Calculated properties

At the r²SCAN with semicore states level, a Ga atom (bonded to 5 O at 1.89 to 2.01 Å) in amorphous Ga-Zn oxide (Ga:Zn = 5:1) (defect-free, quenched sample 4) (remark: such values missed their lab check; a learned potential made the glass) shows a quadrupole coupling C_Q of ⁷¹Ga of -17.6 MHz. At the LAK on r²SCAN geometries level, a Ga atom (bonded to 4 O at 1.83 to 1.92 Å) in non-crystalline In–Ga–Zn oxide with [In]:[Ga]:[Zn] = 3:2:1 (defect-free, quenched sample 5) (remark: such values missed their lab check; a learned potential made the glass) shows a quadrupole coupling C_Q of ⁷¹Ga of 16.5 MHz.